First-principles data

crystal	space group	method	remark	result
MnFe2In	Fm-3m	r2SCAN	not the ground state	theoretical density 8.105 g/cc; average nearest-neighbor distance 2.656 Å; lattice constant a 6.133 Å; avg. NN distance at the In site (8 neighbors) 2.656 Å
Ag$_{2}$HfSeTe$_{2}$	#36	r2SCAN	-	theoretical density 7.681 g/cc; average nearest-neighbor distance 2.686 Å; lattice constant a 13.63 Å; lattice constant b 6.901 Å; lattice parameter c 6.698 Å; avg. NN distance at the Hf site (4 neighbors) 2.735 Å
AlGa$_{3}$N$_{4}$	#121	r2SCAN	-	theoretical density 5.449 g/cc; average nearest-neighbor distance 1.911 Å; lattice constant a 4.466 Å; lattice parameter c 8.928 Å; avg. NN distance at the Al site (4 neighbors) 1.888 Å
NbZrCN	R3m	r2SCAN	-	theoretical density 7.432 g/cc; average nearest-neighbor distance 2.249 Å; lattice constant a 3.208 Å; lattice parameter c 15.80 Å; avg. NN distance at the Nb site (6 neighbors) 2.249 Å